DFT results

chromium(III) tantalate (I4$_1$md), (110) slab, 9.3 Å film by GGA-PBEsol → net spin moment 0.5 μ_B/atom
δ-Ni$_2$Al$_3$ (P$\bar{3}$m1), Zn$_{\mathrm{Al}}$ defect (11-fold site), 1 in 18 by GGA-PBE → D(E) averaged from about 0.4 eV below to about 0.4 eV above E$_F$ 0.316 states/eV per atom
SnAuCu (I4/mmm), (001) slab, 6.4 Å film by GGA-PBEsol (remark: doubtful) → D(E) averaged from about 0.2 eV below to about 0.2 eV above E$_F$ 0.379 states/eV per atom
Cd$_3$CaGe (P4/nmm) by GGA-PBEsol → formation enthalpy -0.2 eV atom⁻¹